Task: estimate the HSE result for Pt5Sn (C2/m).
Answer: formation enthalpy -0.32 eV per atom

Task: estimate the HSE result for CaB$_{2}$SiO$_{6}$ (R$\bar{3}$) ((11$\bar{2}$0) plane strained biaxially by +2%, remaining dimensions unchanged).
Answer: calculated E$_{gap}$ 7.74 eV

Q: What does LDA give for Ag$_{2}$CuAl (P2/m)?
A: The electronic DOS in a window of about ±0.2 eV centered on the Fermi energy is 0.298 states/eV per atom and the average band velocity magnitude at E$_{F}$ is 9.365 10⁵ m/s.

Task: estimate the GGA-PBEsol result for AlLaSn (P63/mmc).
Answer: (ρλ)_c 71.83 10⁻¹⁶ Ω m², Hill-averaged Poisson ratio 0.243, v$_{L}$ (polycrystal) 4.452 km/s, polycrystalline shear wave velocity 2.594 km/s and θ$_{D}$^el 290.0 K

Q: What does HISS give for ZrPt$_{2}$S$_{2}$Te$_{4}$ (P3m1) (+0.75% (0001) biaxial strain)?
A: The calculated E$_{gap}$ is 0.00 eV.

Task: estimate the MACE-MPA-0 (machine-learned potential) result for Y$_{5}$Ge$_{2}$O$_{12}$ (C2/m) (remark: without LO-TO splitting).
Answer: highest phonon wavenumber at q = 0 (without LO–TO splitting) 630 cm-1

Task: estimate the TASK result for InCdF3 (Pm-3m).
Answer: directionally averaged hole effective mass (harmonic mean) 1.821 mₑ

Q: What does rev-vdW-DF2 give for SrGeNb$_{2}$O$_{8}$ (C2/m) ((001) plane strained biaxially by -3%, remaining dimensions unchanged)?
A: The calculated E$_{gap}$ is 3.65 eV.

Task: estimate the Hartree-Fock result for ordered Cs$_{0.25}$Rb$_{0.75}$Br$_{2}$ (Cm) (remark: doubtful: it includes the strain energy of another functional's geometry).
Answer: CsBr$_{2}$–RbBr$_{2}$ mixing energy (C2/m endmembers as reference) 1.693 meV atom⁻¹

Q: What does PET-OMAD-S (machine-learned potential) give for Ga$_{2}$SiTe (I$\bar{4}$2d)?
A: The volume per atom is 25.4 Å³/atom.

Q: What does PBEsol+DMFT give for Ni5Li (P4/mmm)?
A: The maximum dynamically screened moment of a d shell in the paramagnetic state is 0.322 Bohr magnetons, the maximum equal-time d-shell moment is 1.040 Bohr magnetons and the quasi-particle mass in units of the bare band mass is 2.264.

Q: What does r²SCAN give for AgSnGaF$_{6}$ (P312) (-3% (11$\bar{2}$0) biaxial strain)?
A: The strain along the (11$\bar{2}$0) plane normal is 5.731 %.

Task: estimate the GGA-PBEsol result for Ni$_{2}$Ga$_{2}$Ge (P$\bar{3}$m1).
Answer: ρλ perpendicular to the c-axis 12.73 10⁻¹⁶ Ω m², (ρλ)_c 24.77 10⁻¹⁶ Ω m², Hill-averaged Poisson ratio 0.301, v$_{L}$ (polycrystal) 5.253 km/s, polycrystalline shear wave velocity 2.805 km/s and θ$_{D}$^el 390.5 K

Task: estimate the GGA-PBEsol result for manganese gallium nitride (Mn₃GaN) (P4̄m2) (lattice fixed to that of Mn₃AgN).
Answer: avg. NN distance r$_{NN}$ 2.075 Å and average distance from the Ga site to its 12 nearest neighbors 2.734 Å

Q: What does MACE-MPA-0 (machine-learned potential) give for YSc$_{2}$InN$_{4}$ (P4/mmm) (+2% (001) biaxial strain)?
A: The volume per atom is 13.1 Å³/atom.

Q: What does evGW0@PBEsol give for ordered Mg$_{0.75}$Hg$_{0.25}$S$_{0.25}$Se$_{0.75}$ (Amm2)?
A: The calculated E$_{gap}$ is 2.39 eV.

Q: What does PET-OMAD-S (machine-learned potential) give for CsCdP (P-6m2) (remark: without LO-TO splitting)?
A: The highest phonon wavenumber at q = 0 (without LO–TO splitting) is 267 cm-1.

Q: What does r²SCAN give for SrPd$_{2}$Si$_{2}$ (I4/mmm)?
A: The formation enthalpy is -0.77 eV per atom.

Q: What does r²SCAN give for ScZr3 (P-6m2) (on the lattice of YZr3)?
A: The 300 K lattice-scattering resistivity in the basal plane is 81.88 μΩ-cm, the phonon-induced electrical resistivity in the c direction at 300 K is 137.0 μΩ-cm, the λ$_{e}$-ph is 0.560 and the mean free path l$_{e}$ of conduction electrons at 300 K is 2.655 nm.

Q: What does SevenNet-0 (machine-learned potential) give for MnZnGa (P4/nmm)?
A: The volume per atom is 15.3 Å³/atom.

Q: What does OFR2 give for Pd$_{3}$Si (Pm$\bar{3}$m) (with the lattice vectors of Ni$_{3}$Si)?
A: The electronic DOS in a window of about ±0.2 eV centered on the Fermi energy is 0.254 states/eV per atom and the average band velocity magnitude at E$_{F}$ is 3.396 10⁵ m/s.

Q: What does HSE give for SnPbSi (P-3m1) (on the lattice of SnGeSi)?
A: The electronic DOS in a window of about ±0.2 eV centered on the Fermi energy is 0.234 states/eV per atom.

Q: What does r2SCAN+rVV10 give for Hf$_{3}$VN$_{4}$ (Pmm2)?
A: The volume per atom is 10.8 Å³/atom.

Q: What does HSE give for YZrB$_{4}$ (Immm) (remark: doubtful: it includes the strain energy of another functional's geometry)?
A: The formation enthalpy is -0.84 eV per atom.